Computed values

RPBE//rev-vdW-DF2 run on HCHO(ads) → CH2(ads) + O(ads) on the Mo(110) surface finished: activation barrier from the adsorbed reactant = 0.42 eV, energy of the transition state relative to the gas-phase reactant = -1.14 eV
optB88-vdW//rev-vdW-DF2 run on reaction Al(acac)(CH3)2* → Al(CH3)2* + acac* on Ru(0001), acac: acetylacetonate (remark: the same calculation in rev-vdW-DF2 missed its lab check; a pose with a barely broken bond is lower; only an estimate, as no saddle converged; further bonds break past the saddle) finished: activation barrier from the adsorbed reactant = 1.14 eV